Calculated properties

Formula & Space group & Case & Method & Remark & Result \\
\hline
bare Mo(110) slab & - & surface Mo atom (bonded to 10 Mo, and to Cl and Hf of the adsorbate; level with the adsorbate-free surface's top heavy atom; one of 2 alike) beside intact adsorbed HfCp2Cl2, at a coverage of 0.89/nm² & r2SCAN ΔSCF on r2SCAN+rVV10 geometries & its lab check passed, but had no case like this; at best metastable, as a reacted form is lower & molybdenum 3d5/2 electron binding energy below the Fermi level after calibration against a single experimental peak 227.77 eV; ΔBE(Mo 3d5/2) vs. the substrate peak -0.13 eV; initial-state Mo 3d5/2 chemical shift referenced to the substrate signal -0.06 eV; Mo 3d5/2 final-state shift vs. the substrate line -0.07 eV \\
F occupying the oxygen site in a-InGaZnO₄ & - & E_F at CBM, vs. ½F₂ and ½O₂, original O-site coordination: 1 Ga (2.02 Å) + 3 In (2.11, 2.16, 2.29 Å) & DD-PBE0 & a learned potential made the glass; not checked against measurements; one site in one model & formation energy in charge state +1 -0.61 eV; formation energy in charge state -1 1.53 eV \\
transition state of the gas-phase silylation WH2Cp2 + SiH4 → WH2(SiH3)Cp + CpH & - & triplet PES & ωB97X-D3(BJ) & - & H···C separation in the nascent bond 1.65 Å; BO_Mayer(H–C) of the forming bond 0.28 \\
C₂H₃⁻ formation by dissociative electron capture in gaseous SeH(vinyl) with loss of neutral SeH & - & - & CCSD(T)//ωB97X-D3(BJ) & not checked against measurements & thermodynamic threshold (T = 0 K) 2.40 eV \\
amorphous InGaZnO_x (In/Ga/Zn molar ratio 5/1/6) & - & O atom (bonded to 1 In and 3 Zn; 3.91 Å from the defect) at an O vacancy holding one H (charge +1; as H on metal; the missing O was bonded to 2 In and 2 Zn; nearest metals Zn at 2.2 Å, In at 2.2 Å, Zn at 2.6 Å, Zn at 2.6 Å and In at 2.7 Å) & r2SCAN & not checked against measurements; a learned potential made the glass; without the cell's charged background, about 0.2 eV higher per unit of positive charge; with the core hole its sign may differ & initial-state ΔBE(O 1s) vs. the O mean in the defect-free film 0.36 eV; ΔE_B(O 1s, initial state) with respect to the same site in the defect-free cell 0.21 eV \\
S substituting for Cu at the metastable form of the coincidence interface of Al-terminated θ-CuAl2(001) with N-terminated WC-type TaN(0001) & - & interfacial solute density of one atom per 1.08 nm², 3:15 surface cells in coincidence at 15°, TaN side strained by 0.1% and -3.7% & r2SCAN & not checked against measurements; an idealized interface, with no sites tried inside the TaN; the clean interface may be only metastable; a lower structure may exist; the fracture surfaces are metastable; a lower, rearranged form isn't counted; the conductor would break within itself first & ΔE_FS of a substitutional solute, bulk CuAl₂ site to CuAl₂ fracture surface (negative if bound) -2.68 eV \\
single Mn atom on free-standing graphene with a C monovacancy whose 3 edge atoms are substituted by N & - & adsorption geometry, 71-atom sheet under periodic boundary conditions & r2SCAN+rVV10 & - & E_vac − E_F on the atom's side 3.90 eV \\
Nb & Im-3m & Cu on Nb's site at the coherent twin boundary on (112), after sliding sideways from the ideal structure & r2SCAN & not checked against measurements; the reference site may not be converged & ΔE_seg (site adjacent to the fault plane, nearest position, negative = segregation favored) -0.098 eV \\